Simulation summary

Crystal  Symmetry  Case  Theory  Remark  Result
the reaction Ir(EtCp)(chd)* + O* → Ir(cyclo[CH2CHCHCHCHCH])(EtCp)* + OH* on Ir(111) precovered with 5.0 O per nm²  -  1.61 nm² cell, chd: 1,3-cyclohexadiene  r²SCAN+rVV10//rev-vdW-DF2  the same calculation in rev-vdW-DF2 missed its lab check on clean surfaces' barriers; an adsorbed state may be short-lived  activation energy E$_a$ (reference: reactants adsorbed separately) 1.28 eV
bare α-quartz SiO2(0001), closed by siloxane bridges  -  etch step (*O)4Si + HCl(g) → (*O)3SiCl + *OH (HCl breaking the Si-O back bond), 1.44 nm² cell  rev-vdW-DF2//r²SCAN+rVV10  not checked against measurements  E$_{ads}$ of the reactant (negative if bound) -0.20 eV; E(product) − E(separated reactants) -0.55 eV
Cl on O's site in amorphous In-Ga-Zn oxide (In:Ga:Zn = 2:1:2)  -  at an O site originally bonded to Zn at 1.88 Å, Ga at 2.07 Å, In at 2.16 Å, In at 2.34 Å  HSE06 (relaxed in HSE06)  a learned potential made the glass; not checked against measurements; one site in one model; includes a lasting rearrangement of the glass  Fermi level, counted upwards from the conduction band minimum, at which the ion takes two electrons and parts into a neutral O vacancy and a distant ion (charge +1) 0.74 eV
an extra N atom in amorphous Ta75Si25  -  in one cell, at the highest saddle of the easiest endless path, with nearby atoms Ta 1.93, Ta 1.95, Ta 2.03, Ta 2.38 Å away, without zero-point energy  RPBE on rescaled r²SCAN geometries  not checked against measurements; for H in metallic glasses such barriers are mostly above the measured ones; a learned potential made the glass  per-atom permeation barrier relative to gaseous N$_2$ 0.19 eV; diffusion activation energy 2.43 eV
MoO$_2$BrI + HI → MoO$_2$I$_2$ + HBr TS (protolysis, gas phase)  -  via the spin-singlet route  ωB97X-D3(BJ)  -  H···Br separation in the nascent bond 1.81 Å; forming-bond H-Br Mayer BO 0.34
dissociation of H from adsorbed BH$_2$OC(CH$_3$)(CHC(CH$_3$)(O)), leaving BHOC(CH$_3$)(CHC(CH$_3$)(O))* with H* also adsorbed, at Ru(10-15)  -  -  RPBE//rev-vdW-DF2  a lower, chelated state may have been missed  activation barrier relative to the adsorbed reactant 0.06 eV
gallium nitride (GaN)  -  F$_{i}$, defect charge +1, concentration 1e20 cm⁻³, carrier-phonon scattering not included  r²SCAN + T-matrix and Boltzmann transport  this method missed its lab check on dopants that give free carriers; the defect's scattering is probably a little low; rough, as an atom is too loosely held to be harmonic; its structure depends on the supercell's size  average rate of phonon scattering by defects at 1 THz from bond-stiffness changes alone 0.20 ns⁻¹; average rate of phonon scattering by defects at 1.5 THz from bond-stiffness changes alone 1.6 ns⁻¹; average rate of phonon scattering by defects at 2 THz from bond-stiffness changes alone 12 ns⁻¹; average rate of phonon scattering by defects at 3 THz from bond-stiffness changes alone 74 ns⁻¹; average rate of phonon scattering by defects at 4 THz from bond-stiffness changes alone 63 ns⁻¹; average rate of phonon scattering by defects at 6 THz from bond-stiffness changes alone 52 ns⁻¹
cubic zinc sulfide (ZnS)  #216  P_S at the Zn core of the 30° Shockley partial dislocation, Burgers vector 1/6⟨112⟩, line along ⟨110⟩, glide plane (111), core structure: glide set, unreconstructed, one defect per 15.2 Å of line  r2SCAN  -  P nearest-neighbour distance at the dislocation core (q = -1) 2.22 Å; net atomic charge of P at the dislocation core from Löwdin population analysis, charge state -1 -1.48 e; core-centre distance of the minimum-energy site, charge -1 2.1 Å; Voronoi excess volume, before segregation, of its most favourable core site at charge -1 3.5 %
amorphous InGaZnO4 of low density (5.53 g/cm³)  -  O atom (bonded to 3 In; to 4 In without the defect; 2.52 Å from the defect) at an O vacancy holding two H (charge 0; as two H on metals; the missing O was bonded to 3 In and 1 Ga; nearest metals Ga at 1.9 Å, In at 2.3 Å, In at 2.4 Å, In at 2.8 Å and Zn at 3.3 Å)  LAK on r²SCAN geometries  such values missed their lab check; a learned potential made the glass; includes a lasting rearrangement of the glass  ¹⁷O quadrupolar coupling constant C_Q -3.88 MHz
H$_2$O$_2$* → 2 OH* on PF$_3$-precovered Rh(111) (3.0 PF$_3$/nm²)  -  periodic surface cell of 1.01 square nanometres  harmonic transition-state theory on RPBE//rev-vdW-DF2  any barrier to entering the layer is left out  log10 of the reactive uptake coefficient at 300 °C, excluding site blocking by the layer -5.2
Al(C$_2$H$_5$)$_3$ on the Al/Ir-terminated (110) surface of IrAl at an initial Cl coverage of 6.8 atoms nm⁻²  -  periodic surface cell of 1.02 square nanometres  RPBE//rev-vdW-DF2  the same calculation in rev-vdW-DF2 missed its lab check on clean surfaces; an adsorbed state may be short-lived; it may split as it lands  ΔE$_{ads}$ (negative for stable adsorption) 0.30 eV
OH on Se's site in free-standing monolayer SnSe (puckered)  -  -  r²SCAN+rVV10  an unsure charge correction; such values missed their lab check  (-1/-2) CTL above the VBM 1.90 eV; (-1/-2) CTL below the CBM -0.51 eV; ε(-1/-2) vs. vacuum -2.76 eV
SiClI$_2$–NiSi(010) adsorption system (nickel/silicon surface termination, Miller indices in the b < a < c setting)  -  -  optB88-vdW//rev-vdW-DF2  the same calculation in rev-vdW-DF2 missed its lab check  formation energy ΔE$_f$ with respect to gaseous HCl, SiH$_4$, HI and H$_2$ -3.81 eV
interstitially incorporated Co in amorphous MgSiO$_3$  -  charge state +1, E$_F$ at midgap, averaged over the lowest-energy site of each cell  r2SCAN  not checked against measurements; a learned potential made the glass; the glass settled further in some cells  E$_{sol}$ vs. bulk Co 1.36 eV; insertion energy relative to an isolated Co atom -3.27 eV
tetragonal strontium titanate  -  Ir$_{Ti}$, charge +2, spin 3/2, about C1 symmetry, nucleus: O with 2 Ti at 1.87 to 2.05 Å and 2 Sr at 2.67 to 2.69 Å, 4.28 Å from the atom with the most spin, mean of 2 alike  r²SCAN on HSE06 geometries  some of the distortion may be the host's own  eQV_zz/h at the ¹⁷O nucleus -0.82 MHz; site spin magnetisation (Voronoi-cell integration) 0.012 electrons
reconstruction of clean monoclinic HfO$_2$(001) in which 2 Cl were then put in place of O at 2.8 per nm²  -  recoil ejection of HfCl2 from the surface, outward-normal kick to the whole HfCl$_2$ group incl. shared ligands, 3 Hf-O and 2 Cl-Hf bonds to the surface, Hf 2.27 Å below the highest atom, 1.06 nm² cell, 0 K  PBEsol on r²SCAN geometries  not checked against measurements  unrelaxed removal energy of neutral HfCl$_2$ (all atoms fixed) 15.08 eV
amorphous In-Ga-Zn oxide (In:Ga:Zn = 2:3:1)  -  In atom (neighbours O at 2.00, 2.04, 2.08 and 2.12 Å; nearest metal Zn at 2.93 Å; 2.39 Å from the defect) at an O vacancy (charge +2; the missing O was bonded to 3 In and 1 Ga; nearest metals In at 2.4 Å, In at 2.4 Å, In at 2.5 Å, Ga at 2.6 Å and Ga at 2.6 Å)  r2SCAN  not checked against measurements; a learned potential made the glass; includes a lasting rearrangement of the glass; without the cell's charged background, about 0.2 eV higher per unit of positive charge; with the core hole its sign may differ  initial-state In 1s core-level shift (CLS) from the mean In binding energy in the defect-free film 0.30 eV; initial-state ΔBE(In 1s) vs. the same atom without the defect 0.60 eV
GaF$_3$(01-12) with an extra GaF$_3$ formula unit  -  reaction Ga* + 3 F* + HI(g) → GaF2I(g) + HF(g) at the added Ga atom (originally bonded to 6 F), in-plane supercell area: 2.01 nm2  ωB97M-V//r²SCAN+rVV10  r2SCAN+rVV10 missed its lab check on which materials etch  overall reaction energy per removed atom 2.16 eV
bare (010) facet of the β polymorph of Ga$_2$O$_3$  -  ordered monolayer of the sulfonic acid C12H26O3S (R-SO3H → RSO3* + H*, R = dodecyl, H* on a surface anion), coverage 1.46 molecules nm⁻², 1 per surface cell  rev-vdW-DF2  not checked against measurements; the uncoated surface has a lower, rebuilt form  reaction energy per molecule relative to the uncoated surface and gas-phase molecules (negative = favorable) -4.16 eV; monolayer formation energy per unit area from the uncoated surface and the gas (negative if favourable) -6.0 eV/nm²
4H-SiC(000-1) with one H on each top C atom, after adsorbing 6.1 HCl per nm²  -  removal of one surface atom as CCl4(g), in-plane supercell area: 0.98 nm2  rev-vdW-DF2//r²SCAN+rVV10  not checked against measurements; a rebuilt layer, which a real surface needn't reach; an upper bound; on the hexagonally stacked one of this polytype's two terraces  lowest removal energy found among the sites, with any ligands supplied by the surface 9.76 eV
scission of surface-bound CHCCHCHCHC into surface-bound CCHCHCHC and CH on Pt(111)  -  -  harmonic transition-state theory on r²SCAN+rVV10//rev-vdW-DF2  the same calculation in rev-vdW-DF2 missed its lab check on barriers  log10 k$_{fwd}$ (s⁻¹) at 200 °C 2.4; log10 k$_{fwd}$ (s⁻¹) at 300 °C 4.3; log10 k$_{fwd}$ (s⁻¹) at 400 °C 5.6; log10 of the site-normalized backward rate constant in s⁻¹ at unit coverages, 300 °C -2.5
SiO2 on 4H-SiC(1-100)  -  C atom (bonded to 1 O at 1.44 Å and 3 Si at 1.90 to 1.93 Å; 2.5 Å from the defect's centre; 0.1 Å into the 4H-SiC from the interface) at interstitial H (charge +1; 2.1 Å into the 4H-SiC from the interface) in a stack  HSE06  one small model of the interface  net charge on C from ground-state IAO population analysis -0.57 e
amorphous Ga-Zn mixed oxide with a molar Ga-to-Zn ratio of 2:1  -  Zn atom (neighbours O at 1.92, 2.07, 2.08 and 2.11 Å; nearest metal Zn at 2.86 Å; 4.23 Å from the defect) at an O vacancy holding one H (charge 0; as H on metal; the missing O was bonded to 2 Ga and 1 Zn; nearest metals Zn at 1.7 Å, Ga at 2.1 Å, Ga at 2.5 Å, Ga at 3.0 Å and Ga at 3.2 Å)  HSE06 on r²SCAN geometries  a learned potential made the glass; it may ionize in a larger cell; this form is never the stable one in HSE06  s-channel spin population in the atom's projector augmented-wave sphere 0.001 electrons; p-electron spin moment of the atom within its PAW sphere 0.000 electrons; n$_d$↑ − n$_d$↓ in the atom's PAW sphere 0.000 electrons
tetragonal Al3 Ru2  #139  P bound to the Ru vacancy  PBEsol on rescaled r²SCAN geometries  not checked against measurements  log₁₀(N$_{vac}$/N$_{host}$) for a trapped P fraction of 0.5 at T = 100 °C -58.9; log₁₀(N$_{vac}$/N$_{host}$) for a trapped P fraction of 0.5 at T = 400 °C -33.0; log₁₀(N$_{vac}$/N$_{host}$) for a trapped P fraction of 0.5 at T = 800 °C -21.0